Simulation summary

compound	case	functional	remark	quadrupole coupling C_Q of ⁷¹Ga [MHz]	field-gradient asymmetry η
amorphous InGaZnO4 generated with a cooling rate of 3 K/ps	Ga atom (bonded to 4 O; 2.90 Å from the defect) at interstitial H (charge -1; as a hydroxyl; nearest metals Ga at 2.4 Å, In at 2.6 Å, Ga at 2.7 Å, Ga at 2.9 Å and Zn at 3.1 Å)	r²SCAN	such values missed their lab check; a learned potential made the glass; metals trap two of the electrons, and in HSE06 such forms are almost never as stable as charge +1	-16.8	0.10